Computed values

crystal, symmetry, method, remark, softest optical mode frequency at q = 0 (negative if unstable) [1/cm]
SrMgHfPt2, I-4m2, PBEsol, -, 93.43
Fe2 Mn1 Ni1 Pt2, P4/mmm, SevenNet-0 (machine-learned potential), not the ground state, 54.66
Ag1 Cl7 Rb2, C2/m, PBEsol, -, 43.16
Y2BiTe, R-3m, PBEsol, -, 105.7